With DFT (PBEsol), we obtain for Sn2Cd2S3Se (Pmm2) a mean electron effective mass of 0.46 m_e. With N12, we obtain for MgHg2ZnSe4 (Aem2) a mean electron effective mass of 0.06 m_e. With PBEsol+D3, we obtain for CO2 (carbon dioxide) (P4_2/mnm) a mean electron effective mass of 0.73 m_e. Calculations on Ba2HfSnS6 (Pmn2_1) with LAK yield a mean electron effective mass of 0.43 m_e. With r2SCAN+D3(BJ), we obtain for W2Mo2S2Te5Se (Cm) (+1.5% biaxial strain in the (001) plane) a mean electron effective mass of 0.62 m_e. Calculations on ScGe3O6H3 (R3m) (at 3 GPa) with BLYP yield a mean electron effective mass of 0.79 m_e. With HSE06 hybrid DFT, we obtain for Na4Ba2SrCaBi4 (C2/m) a mean electron effective mass of 0.06 m_e. Calculations on Cs3SO4H (P-43m) with MN12-SX yield a mean electron effective mass of 0.63 m_e.